MgScPd5Pt [I212121] | HSEsol | near-Fermi-level density of states (DOS, window half-width ≈ 0.4 eV) 0.630 states/eV per atom | ΔE$_{mix}$ vs. P4/mmm MgScPd$_{6}$ and P4/mmm MgScPt$_{6}$ 5.963 meV atom⁻¹
TaVAl$_{6}$ [P4/mmm], germanium dopant on an aluminum site (Ge$_{\mathrm{Al}}$) (next to 8 Al and 4 V), x_Ge = 8.33% | mBEEF | near-Fermi-level density of states (DOS, window half-width ≈ 0.4 eV) 0.309 states/eV per atom
Sr$_{2}$Pd$_{4}$As$_{3}$ [I$\bar{4}$m2], gold dopant on a palladium site (Au$_{\mathrm{Pd}}$) (3-fold site), 1-in-20 replacement | LDA | near-Fermi-level density of states (DOS, window half-width ≈ 0.4 eV) 0.422 states/eV per atom
RuRhAl$_{12}$ [Amm2], neutral nitrogen at an interstitial site (N$_{\mathrm{i}}$), calculated in a cell of 28 atoms | HSE03 | near-Fermi-level density of states (DOS, window half-width ≈ 0.4 eV) 0.239 states/eV per atom
L12 TiPd$_{3}$ [Pm$\bar{3}$m] | optB88-vdW | near-Fermi-level density of states (DOS, window half-width ≈ 0.4 eV) 0.892 states/eV per atom
Au$_{2}$Bi$_{3}$ [P6$_{3}$/mmc], neutral vacancy on the bismuth sublattice (V$_{\mathrm{Bi}}$) (6-fold site), calculated in a cell of 30 atoms | HSE06 | near-Fermi-level density of states (DOS, window half-width ≈ 0.4 eV) 0.379 states/eV per atom
RhCu5 [Cmmm], neutral Rh vacancy, 36-atom cell | PBEsol | near-Fermi-level density of states (DOS, window half-width ≈ 0.4 eV) 0.517 states/eV per atom
CaMnRhP$_{2}$ [I$\bar{4}$m2], neutral manganese on the phosphorus site (Mn$_{\mathrm{P}}$), calculated in a cell of 25 atoms | r2SCAN | near-Fermi-level density of states (DOS, window half-width ≈ 0.4 eV) 0.481 states/eV per atom | spin polarization near the Fermi level 0.17 % | M$_{tot}$ per cell 20.94 μ_B | maximum local spin moment 3.448 μ_B
Mg3RhAl3Si2 [P31m], neutral Rh-on-Si antisite, 54-atom cell | PBEsol (remark: doubtful) | near-Fermi-level density of states (DOS, window half-width ≈ 0.4 eV) 0.322 states/eV per atom
La2Ag4ZnAl3 [C222] | HSE06 | near-Fermi-level density of states (DOS, window half-width ≈ 0.4 eV) 0.557 states/eV per atom
Ti3NbAl2C2 [P3m1], neutral Ti vacancy (site 2 of 3), 32-atom cell | LDA | near-Fermi-level density of states (DOS, window half-width ≈ 0.4 eV) 0.582 states/eV per atom
TiTa$_{2}$Mo$_{3}$ [P4/mmm] | mBEEF | near-Fermi-level density of states (DOS, window half-width ≈ 0.4 eV) 1.090 states/eV per atom
Y$_{10}$In$_{3}$Sn$_{3}$ [P$\bar{6}$2m] | PBEsol | near-Fermi-level density of states (DOS, window half-width ≈ 0.4 eV) 0.944 states/eV per atom
TiAl$_{2}$ [Pmmn], neutral vacancy on the titanium sublattice (V$_{\mathrm{Ti}}$), calculated in a cell of 24 atoms | r2SCAN | near-Fermi-level density of states (DOS, window half-width ≈ 0.4 eV) 0.660 states/eV per atom
Ti$_{2}$VMo$_{2}$ [R$\bar{3}$m], tantalum dopant on a titanium site (Ta$_{\mathrm{Ti}}$), 1-in-14 replacement | r2SCAN+SOC | near-Fermi-level density of states (DOS, window half-width ≈ 0.4 eV) 1.144 states/eV per atom
Sr2In [I4/mmm], neutral In vacancy, 27-atom cell | r2SCAN | near-Fermi-level density of states (DOS, window half-width ≈ 0.4 eV) 0.769 states/eV per atom
Fe$_{2}$Co$_{5}$Pt [R3m] | PBEsol | near-Fermi-level density of states (DOS, window half-width ≈ 0.4 eV) 1.163 states/eV per atom | spin polarization near the Fermi level -49.15 % | maximum local spin moment 2.526 μ_B
LaIr$_{2}$Si$_{2}$ [Fmmm] | BLYP | near-Fermi-level density of states (DOS, window half-width ≈ 0.4 eV) 0.402 states/eV per atom
V$_{4}$AuC$_{2}$S [P$\bar{6}$m2], titanium dopant on a vanadium site (Ti$_{\mathrm{V}}$) (site 2 of 2), 1-in-16 replacement | r2SCAN+rVV10 | near-Fermi-level density of states (DOS, window half-width ≈ 0.4 eV) 0.603 states/eV per atom
TiNbMoAl [P4mm], mercury dopant on an aluminum site (Hg$_{\mathrm{Al}}$), 1-in-8 replacement | HISS | near-Fermi-level density of states (DOS, window half-width ≈ 0.4 eV) 0.383 states/eV per atom
MAX-phase Ti$_{2}$GaC, tantalum dopant on a titanium site (Ta$_{\mathrm{Ti}}$), 1-in-16 replacement | r2SCAN | near-Fermi-level density of states (DOS, window half-width ≈ 0.4 eV) 0.346 states/eV per atom
Nb6WIr [Amm2], Sn substituting for Nb (site 2 of 4), 16.7% Sn | v2-sregTM | near-Fermi-level density of states (DOS, window half-width ≈ 0.4 eV) 0.759 states/eV per atom
OsRu$_{2}$Pd$_{4}$ [C2/m] | r2SCAN | near-Fermi-level density of states (DOS, window half-width ≈ 0.4 eV) 1.087 states/eV per atom | ΔE$_{mix}$ vs. C2/m Os$_{3}$Pd$_{4}$ and C2/m Ru$_{3}$Pd$_{4}$ -7.576 meV atom⁻¹
IrNi$_{3}$Si$_{4}$ [R3], neutral vacancy on the silicon sublattice (V$_{\mathrm{Si}}$) (next to 2 Ir, 5 Ni and 6 Si), calculated in a cell of 32 atoms | r2SCAN | near-Fermi-level density of states (DOS, window half-width ≈ 0.4 eV) 0.313 states/eV per atom